At the GAM level, an Ir substitutional on Rh in In3Rh2Hf3 (space group P-62m, no. 189) (substitution level 1/6) shows a density of states within about 0.4 eV of the Fermi level of 0.569 states/eV per atom.
At the HSE level, BiSn4In10 (space group I4/m, no. 87) shows a density of states within about 0.4 eV of the Fermi level of 0.369 states/eV per atom.
At the vdW-DF3-opt2 level, a Sn substitutional on In (4-fold site) in In7Pd3 (space group Im-3m, no. 229) (substitution level 1/28) shows a density of states within about 0.4 eV of the Fermi level of 0.234 states/eV per atom.
According to r2SCAN+SOC, a neutral Ti-on-Nb antisite (next to 2 Cu, 8 Nb and 4 Ti) in CuNb2Ti (space group P4mm, no. 99) (simulation box of 32 atoms) has a density of states within about 0.4 eV of the Fermi level of 1.019 states/eV per atom.
At the r²SCAN level, a Cd substitutional on Ni (4-fold site) in Ni2Co3CuS8 (space group R3m, no. 160) (substitution level 1/4) shows a density of states within about 0.4 eV of the Fermi level of 0.368 states/eV per atom.
According to GGA-PBEsol, Cu2ZrCa (space group P4/mmm, no. 123) has a density of states within about 0.4 eV of the Fermi level of 0.798 states/eV per atom.
According to LDA, a Sn substitutional on Ni in B2 AlNi (substitution level 1/16) has a density of states within about 0.4 eV of the Fermi level of 0.362 states/eV per atom.
At the SCAN+rVV10 level, Lu substituting for Mn (14-fold site) in Mn3N2 (space group P4/mmm) (1 in 24) shows a density of states within about 0.4 eV of the Fermi level of 0.393 states/eV per atom, a spin polarisation near the Fermi level of -4.01 %, a net spin moment of the cell of 4.001 μB and a largest spin moment on one atom of 3.346 μB.
At the r²SCAN level, an In substitutional on Sb in AuSb (space group Pnma, no. 62) (substitution level 1/16) shows a density of states within about 0.4 eV of the Fermi level of 0.359 states/eV per atom.
At the GGA-PBEsol level, an Au substitutional on Ru in RuTa2 (space group P-3m1, no. 164) (substitution level 1/12) shows a density of states within about 0.4 eV of the Fermi level of 0.580 states/eV per atom.
According to N12, a Cl substitutional on Te in Sc3As2Te (space group P63/mmc, no. 194) (substitution level 1/8) has a density of states within about 0.4 eV of the Fermi level of 0.331 states/eV per atom.
According to r²SCAN, MgCu5 (space group P6/mmm) has a density of states within about 0.4 eV of the Fermi level of 0.319 states/eV per atom.